Simulation summary

r²SCAN+U gives CaNiSi2O6 clinopyroxene(110) (remark: with the H2O and NH3 split) a H2O adsorption energy minus NH3 adsorption energy on a metal/metalloid cation of -0.76 eV.
r²SCAN+U gives NaCuZr2F11 (P-1, triclinic) (remark: the magnetic order is undecided) a net magnetic moment μ of 0.1 μB/atom.